DFT results

compound, symmetry, system, theory, remark, result
MgNiGe2, Cmcm, -, MACE-MPA-0 (machine-learned potential), -, lowest optical phonon at the zone centre (negative if imaginary) 23.02 cm⁻¹
TaGe2 (tantalum digermanide), Pnma, +1.5% axial strain in the [100] direction, r2SCAN+SOC, -, density of states within about 0.4 eV of the Fermi level 0.422 states/eV per atom
Sc2CrNi9, P4/mmm, -, PBEsol, -, volume 11.6 Å³/atom
MoHfO5, Amm2, under 2 GPa, TM, "doubtful: the average over energy may be far from the value at the Fermi level itself, and can even change the other way", density of states within about 0.2 eV of the Fermi level 0.319 states/eV per atom
VNbZnO6, Cm, "uniaxially strained by +2% along [100], zero transverse strain", r²SCAN, -, "hole mass (harmonic mean over directions) 1.686 m_e; energy relative to the unstrained cell 2.324 meV/atom; uniaxial stress, positive in tension 3.613 GPa"
Ag5K7Sb4O16, P2, -, OFR2, doubtful: it includes the strain energy of another functional's geometry, formation energy -1.28 eV/atom
C2Cl16Si6, P-1, under 3 GPa, r2SCAN+D3(BJ), -, volume 21.1 Å³/atom
Cs2NaRhF6, Fm-3m, -, LDA, -, formation energy -2.57 eV/atom